Calculated properties

amorphous SiO₂ with a surface OH concentration of 4.1 per nm², reaction O-H* + O-SbCl2* → (O)2SbCl* + HCl (later ligand exchange; following O-H* + SbCl3 → O-SbCl2* + HCl; the grafted Sb is bonded to one O of the surface), 1.45 nm² surface cell by ωB97M-V//r²SCAN+rVV10 (remark: not checked against measurements; one patch of a glass that a learned potential made) -> reaction energy including product desorption 0.73 eV, reaction energy, final state = products on the surface before desorption 0.32 eV, desorption energy of the gaseous product 0.41 eV